| crystal | system | theory | remark | result |
|---|---|---|---|---|
| the gas-phase dissociative electron attachment e⁻ + BrF → Br⁻ + F | - | ωB97M-V//ωB97X-D3(BJ) | not checked against measurements | thermochemical threshold energy at 0 K -0.74 eV |
| gaseous Ir(thd) | name: (2,2,6,6-tetramethyl-3,5-heptanedionato)iridium | ωB97X-D3(BJ) | - | zero-point energy 7.761 eV |
| Mo(CH3C(CH2)(CH3)N)((CH3)3CN) adsorbed on Mo/N-terminated β-Mo2N(001) | - | optB88-vdW//rev-vdW-DF2 | the same calculation in rev-vdW-DF2 missed its lab check; the program warned about an electronic state | formation energy (against Mo(s), CH4(g), NH3(g) and H2(g)) 3.41 eV |
| gas-phase dissociative electron attachment e⁻ + SeCl(NHMe) → Se(NHMe)⁻ + Cl | - | B2GP-PLYP-D3(BJ)//ωB97X-D3(BJ) | not checked against measurements | thermochemical threshold energy at 0 K 1.19 eV |
| vapor-phase conversion of MoO2I2 and Zn(C2H5)2 into MoO2(C2H5)I and Zn(C2H5)I by exchange of ligands | - | ωB97M-V//ωB97X-D3(BJ) | - | Eckart tunneling factor at the highest transition state (100 °C) 1; Eckart tunneling factor at the highest transition state (200 °C) 1; Eckart tunneling factor at the highest transition state (300 °C) 1; Eckart tunneling factor at the highest transition state (400 °C) 1 |
| amorphous indium gallium zinc oxide (In:Ga:Zn = 2:2:1 in atomic ratio) with interstitial hydrogen | 168-atom sample no. 4 | DD-PBE0 | a learned potential made the glass; the activation energy is too high, to judge by measurements | long-range migration barrier from the deepest site (charge +1) 1.32 eV |
| bare bixbyite-type In2O3(111) | ligand transfer O* + BBr3 → O-BBr2* + Br*, which hands Br to a top In atom (originally bonded to 5 O), 1.78 nm² cell | RPBE//r2SCAN+rVV10 | not checked against measurements; a higher saddle may lie on the way; the barrier may be largely the molecule's release from another site; the ligand ends on another atom; the saddle covers only a later part of the step; the saddle covers only part of the step | reverse barrier 0.09 eV |
| aqueous Si–N cleavage in a silicon nitride cluster model (ring SiF2NH(SiH2NH)2, site SiF2-NH, etchant HF) | 3 further explicit waters, etchant at 1 mol/L, associative path | ωB97M-V/C-PCM//B3LYP-D4 | this method missed its lab check | Gibbs energy of the reactant complex relative to the separated reactants (25 °C) 34.8 kJ/mol; Gibbs energy of the first transition state relative to the separated reactants (Si-F forms and H transfer, 25 °C) 56.7 kJ/mol; Gibbs energy of the first intermediate relative to the separated reactants (adduct, 25 °C) 16.2 kJ/mol; Gibbs energy of the second transition state relative to the separated reactants (2 H transfers, 25 °C) 43.6 kJ/mol; Gibbs energy of the second intermediate relative to the separated reactants (adduct, 25 °C) -9.8 kJ/mol; Gibbs energy of the third transition state relative to the separated reactants (Si-O forms, 25 °C) 17.9 kJ/mol |